First-principles data

compound, space group, system, theory, remark, result
zincblende AlAs, F-43m, "Si on the Al site next to Be on the Al site (Si_Al–Be_Al), charge 0, atom: As with 1 Be at 2.35 Å, 1 Si at 2.38 Å and 2 Al at 2.49 Å, 2.4 Å from the defect", r2SCAN ΔSCF, such values missed their lab check; one k-point can split like atoms by about 0.3 eV, As 3d BE shift vs. pristine crystal 0.23 eV; As 3d initial-state CLS vs. defect-free bulk 0.29 eV; final-state contribution to the As 3d core-level shift relative to the perfect crystal -0.06 eV
In₀.₅Ga₀.₅As(110)–Al₂O₃ interface structure, -, "As atom (bonded to 1 Si at 2.34 Å, 1 Ga at 2.53 Å and 1 In at 2.72 Å; bonded to the added Si; 0.6 Å into the In0.5Ga0.5As from the interface) at a Ga dangling bond (backed by three As) with Si in place of the Ga (charge +2; 1.4 Å into the In0.5Ga0.5As from the interface) in a stack", r2SCAN ΔSCF on HSE06 geometries, atoms' shifts narrowly missed their lab check; one small model of the interface; the alloy is an ordered stand-in, As 3d chemical shift relative to the same atom in the absence of the defect 0.98 eV